First-principles data

| compound | space group | theory | result |
|---|---|---|---|
| silver aluminium selenide (AgAlSe2) | R-3m | PBEsol | enthalpy of formation -0.50 eV atom⁻¹ |
| Ti2Ru | I4/mmm | HSE06 | density of states within about 0.2 eV of the Fermi energy 0.759 states/eV per atom; Fermi-surface average of v_F 3.821 10⁵ m/s |